Simulation summary

- H transport along the coincidence interface of Rh(111) with β-Si3N4(0001), matched at 25:3 surface cells, rotated by 30°, Si3N4 strained by 2% and 2%: PBEsol (remark: the same calculation in r2SCAN missed its lab check; an idealized interface) E(substitutional H) − E(most stable H state there) 0.91 eV, excess energy of H on an interstitial site over the most favorable H configuration there 0.00 eV